{"compound": "CsIrTeO6", "space_group": "Imma", "method": "HSE06 hybrid DFT", "theoretical smallest valence-to-conduction band separation at the same k-point [eV]": 1.36}
{"compound": "triclinic C13H12HgN8", "space_group": "P-1, #2", "method": "HSE06 hybrid DFT", "theoretical smallest valence-to-conduction band separation at the same k-point [eV]": 2.83, "theoretical Eg (with SOC) [eV]": 2.77, "theoretical SOC-corrected minimum direct gap [eV]": 2.81}